Simulation summary

## reaction RuCl2(CO)3(g) + Al(CH3)3(g) → RuAl(s) + 1/2 C2H6(g) + 2 CH3Cl(g) + 3 CO(g)
ωB97M(2) with measured sublimation enthalpies and rev-vdW-DF2's formation energy of the solid results
remark: the same calculation in ωB97M-V missed its lab check
reaction enthalpy at 298 K: 0.46 eV

## the reaction NiCp(NO)(g) + 5 H2O2(g) → Ni(s) + 5 CO2(g) + 15/2 H2(g) + NO(g)
ωB97M(2) with measured sublimation enthalpies results
remark: the same calculation in ωB97M-V missed its lab check
reaction enthalpy at 298 K: -13.59 eV

## overall reaction Mo(C6H6)2 (g) + 2SiH4 (g) → MoSi2 (s) + C6H6 (g) + 3C2H2 (g) + 4H2 (g)
ωB97M-V with measured sublimation enthalpies and rev-vdW-DF2's formation energy of the solid results
remark: this method missed its lab check
reaction enthalpy at 298 K: 2.63 eV

## reaction 3 WO2Cl2(g) + 4 CO(g) → W(s) + 2 WOCl3(g) + 4 CO2(g)
ωB97M-V with measured sublimation enthalpies results
remark: this method missed its lab check
reaction enthalpy at 298 K: -1.39 eV

## reaction Sc(N(CH3)2)3(g) + SiH2Cl2(g) → ScSi(s) + 3 CH3NCH2(g) + 3/2 H2(g) + 2 HCl(g)
ωB97M(2) with measured sublimation enthalpies and rev-vdW-DF2's formation energy of the solid results
remark: the same calculation in ωB97M-V missed its lab check
reaction enthalpy at 298 K: 3.67 eV

## reaction Pt(CH3)2(CO)2(g) + 5/3 O3(g) → Pt(s) + 2/3 CO2(g) + 2 CO(g) + 5/3 O2(g) + 4/3 CH4(g) + 1/3 H2O(g)
CCSD(T) with measured sublimation enthalpies results
reaction enthalpy at 298 K: -7.05 eV

## reaction Co(iPr-amd)2(g) + 12 O2(g) → Co(s) + 12 CO2(g) + 4 HCN(g) + 15 H2(g), iPr-amd: N,N'-diisopropylacetamidinate
ωB97M-V with measured sublimation enthalpies results
remark: this method missed its lab check
reaction enthalpy at 298 K: -40.25 eV

## deposition of Mo5Si3(s) from 5 Mo(C6H6)2(g) and 3 SiH4(g) with release of 10 C6H6(g) and 6 H2(g)
ωB97M-V with measured sublimation enthalpies and rev-vdW-DF2's formation energy of the solid results
remark: this method missed its lab check
reaction enthalpy at 298 K: -14.33 eV